Calculated properties

With r2SCAN, we obtain for Cu4NiSi2S7 (space group P1) an average QTAIM charge of Cu of 0.55 e, an average QTAIM charge of Ni of 0.76 e, an average QTAIM charge of Si of 2.60 e and an average QTAIM charge of S of -1.17 e.
With r2SCAN, we obtain for SrCaCu2Ga2 (space group P-3m1) an elastic tensor component C11 of 90.2 GPa, an elastic tensor component C12 of 54.6 GPa, an elastic tensor component C13 of 42.0 GPa, an elastic tensor component C33 of 45.2 GPa, an elastic tensor component C44 of 27.6 GPa and an elastic tensor component C14 of 1.2 GPa.
Calculations on La4CoCd (space group F-43m) with r2SCAN yield a n(La 5d) per atom summed over filled states of 2.4, a La 5d-band center vs. EF (occupied states) of -1.31 eV, a n(La 4f) per atom summed over filled states of 0.1, a La 4f-band center vs. EF (occupied states) of -1.03 eV, a n(Co 3d) per atom summed over filled states of 7.9 and a Co 3d-band center vs. EF (occupied states) of -1.48 eV.
With r2SCAN, we obtain for the 193Ir Mössbauer spectrum of Zr2Ir2SbAs (space group Pm) an average isomer shift relative to Ir metal of 0.30 mm/s.
With GW (G₀W₀@r2SCAN), we obtain for CdZnTeSe (space group R3m) a calculated minimum vertical gap between the valence and conduction bands of 1.91 eV, a Z(VBM) of 0.78, a QP weight at the CBM of 0.80, a calculated band gap including spin-orbit coupling of 1.68 eV and a calculated direct band gap with SOC of 1.68 eV.
With r2SCAN, we obtain for HfTiRhIr (space group F-43m) a dip position in the reflection spectrum of 570 nm and a reflectance at the dip of 33 %.
Calculations on Sc3AlGe2 (space group Immm) with r2SCAN yield a dip position in the reflection spectrum of 500 nm and a reflectance at the dip of 40 %.
Calculations on MnPt15Zn4 (space group P4/mmm) with r2SCAN yield a net spin moment of 0.21 μ_B/atom.